| crystal | space group | case | theory | remark | surface formation energy [J m⁻²] |
|---|---|---|---|---|---|
| Zr3AsTe3 | P2_1/m, No. 11 | (100)-oriented surface | GGA-PBEsol | - | 0.44 |
| clinopyroxene ZnSiO3 | C2/c | (110) surface | r²SCAN | - | 0.97 |
| Sn16Be15CP32 | P-4, No. 81 | (110)-oriented surface | r²SCAN | - | 0.85 |
| Ga3CuZr2 | Cm, No. 8 | (40-1)-oriented surface | r²SCAN | - | 1.74 |
| full-Heusler SnNi2Sc | - | (111)-oriented surface, no spin | r²SCAN | - | 1.60 |
| Al2GaTe3 | C2/m, No. 12 | (20-1)-oriented surface | r2SCAN+rVV10 | - | 0.12 |
| Ti7ZrLa8Sb8O48 | P312, No. 149 | (0001)-oriented surface | r²SCAN | - | 1.23 |
| NiFe3Si | P2_13, No. 198 | (100)-oriented surface | r²SCAN | - | 2.36 |
| Ga7BiAg8O16 | P1, No. 1 | (111)-oriented surface | r²SCAN | may be polar | 0.76 |
| Ag2ZnSnS4 (AZTS) | I-4, No. 82 | (100)-oriented surface | r2SCAN+rVV10 | - | 0.69 |
| ZnRh3Mg2 | Cmmm, No. 65 | (110)-oriented surface | r²SCAN | - | 1.89 |
| AgBi7Ge8Te20 | P1 | (001) surface | r2SCAN+rVV10 | - | 0.17 |
| SrLu2O4 | Cmcm | (131) surface | r²SCAN | - | 1.19 |
| IrLa2Ge2 | C2/m, No. 12 | (001)-oriented surface | r²SCAN | - | 0.85 |
| Mo2N (dimolybdenum nitride) | P6_3/mmc, No. 194 | (10-11)-oriented surface | r²SCAN | - | 2.94 |
| CdRbGe | P2_1/c, No. 14 | (10-1)-oriented surface | r²SCAN | - | 0.28 |
| Sc8Ag7Ba16LiO32 | I4/mmm, No. 139 | (110)-oriented surface | r²SCAN | - | 0.89 |
| BeAg2SiS4 | I-4, No. 82 | (101)-oriented surface | r²SCAN | - | 0.47 |
| BeCd2Te3 | Cmc2_1, No. 36 | (010)-oriented surface | r2SCAN+rVV10 | - | 0.38 |
| MnSb2Se4 | R-3m | (0001) surface | r2SCAN+rVV10 | - | 0.15 |
| Ga2Pd3La2 | Cmcm, No. 63 | (131)-oriented surface | r²SCAN | - | 1.10 |
| ZnMg4Se5 | P2_1, No. 4 | (102)-oriented surface | r²SCAN | - | 0.47 |
| Sn2Li2Se3 | C2/m, No. 12 | (20-1)-oriented surface | r2SCAN+rVV10 | - | 0.31 |
| Mg16S15Br | I-43m | (211) surface | r²SCAN | - | 0.67 |
| ZnCd4Se5 | R3m, No. 160 | (11-23)-oriented surface | r²SCAN | - | 0.44 |
| Co2FeB | Pnma, No. 62 | (122)-oriented surface | r²SCAN | - | 2.75 |
| Sn15GeO32 | Fmmm, No. 69 | (001)-oriented surface | r²SCAN | - | 1.37 |
| K2Na2NbW3O12 | Pmm2 | (001) surface | r²SCAN | - | 0.97 |
| AlGaNi | F-43m, No. 216 | (331)-oriented surface, no spin | GGA-PBEsol | - | 1.57 |
| Mg2B | P-3m1, No. 164 | (0001)-oriented surface | r²SCAN | - | 0.67 |
| Mn2ThGe2 | I4/mmm, No. 139 | (116)-oriented surface | r²SCAN | - | 1.35 |
| spinel V2ZnO4 | - | (100)-oriented surface | r²SCAN | - | 1.43 |